{"formula": "aqueous cleavage of the Si-O bond of Si(OH)-O at a corner of the prism Si6O9, on the edge between its two triangles, whose other corners bear H (a cluster model of SiO2) by HF", "case": "plus 3 explicit H2O, etchant conc. 1 M, proceeding associatively", "xc": "B3LYP-D4/C-PCM", "remark": "this method missed its lab check", "Gibbs energy rise at 25 °C (between the two points that set ωB97M-V's barrier) [kJ/mol]": 64.1}
{"formula": "neutral aqueous hydrolysis of GeH(OH)2–SiH3 (a cluster mimicking SiGe) at the Ge–Si bond", "case": "pure water, 3 explicit water molecules added, direct reaction, no adduct formed", "xc": "B3LYP-D4/C-PCM", "remark": "this method missed its lab check; ωB97M-V's barriers for Ge and SiGe are far above those from measured etch rates", "Gibbs energy rise at 25 °C (between the two points that set ωB97M-V's barrier) [kJ/mol]": 173.2}
{"formula": "Si–Si bond oxidation by HO2⁻ in water at a Si(OH)2-Si edge site of the H-capped Si10 cage cluster modeling Si(100)", "case": "stepwise oxidation mechanism, 3 additional explicit waters, etchant concentration 1 mol/L", "xc": "B3LYP-D4/C-PCM", "remark": "this method missed its lab check", "Gibbs energy rise at 25 °C (between the two points that set ωB97M-V's barrier) [kJ/mol]": 48.9}
{"formula": "aqueous-phase Si–O bond scission by H3PO4 + H3O⁺ in the SiO2 model cluster Si(OSiH3)2F-OSiH3", "case": "1 M pre-complexed etchant, +3 explicit H2O, associative route", "xc": "B3LYP-D4/C-PCM", "remark": "this method missed its lab check", "Gibbs energy rise at 25 °C (between the two points that set ωB97M-V's barrier) [kJ/mol]": 55.0}
{"formula": "H2SO4-assisted hydrolysis of the Si–O bond in the SiO2 cluster model Si(OSiH3)(OH)2-OSiH3 in aqueous solution", "case": "1 M pre-complexed etchant, +3 explicit H2O, associative route", "xc": "B3LYP-D4/C-PCM", "remark": "this method missed its lab check", "Gibbs energy rise at 25 °C (between the two points that set ωB97M-V's barrier) [kJ/mol]": 73.4}
{"formula": "reaction in which aqueous H2O2 retains its O–O bond while splitting the Hf–N bond of a Hf(OH)3-NHHf(OH)3 cluster mimicking an oxidized hafnium nitride surface", "case": "microsolvated by 3 extra waters, 1 mol/L etchant, metal binds the entering ligand first", "xc": "B3LYP-D4/C-PCM", "remark": "this method missed its lab check; the metal has fewer neighbors than in many solids, so may react far more easily than its film; the metal may hold too few waters; ωB97M-V's barriers on metals are below measured ones; forms with a further bridge, which can be much lower, were left out", "Gibbs energy rise at 25 °C (between the two points that set ωB97M-V's barrier) [kJ/mol]": 52.8}
{"formula": "aqueous cleavage of the Si-O bond of Si(OH)2-O in the ring Si(OH)2O(Si(OH)2O)2 (a cluster model of strained SiO2) by OH⁻", "case": "plus 3 explicit H2O, etchant conc. 1 M, proceeding associatively", "xc": "B3LYP-D4/C-PCM", "remark": "this method missed its lab check", "Gibbs energy rise at 25 °C (between the two points that set ωB97M-V's barrier) [kJ/mol]": 71.8}
{"formula": "Ga–O bond cleavage in GaF2(H2O)-OGa(OH)2(H2O) (a cluster model of Ga2O3) by F⁻ in aqueous solution", "case": "microsolvated by 3 extra waters, 1 mol/L etchant, metal binds the entering ligand first", "xc": "B3LYP-D4/C-PCM", "remark": "this method missed its lab check; the metal has fewer neighbors than in many solids, so may react far more easily than its film; the metal may hold too few waters; ωB97M-V's barriers on metals are below measured ones; forms with a further bridge, which can be much lower, were left out", "Gibbs energy rise at 25 °C (between the two points that set ωB97M-V's barrier) [kJ/mol]": 28.0}